First-principles data

formula  space group  functional  net magnetic moment [μB/atom]
ordered In0.75Al0.25As  P-43m  r2SCAN+rVV10  0.00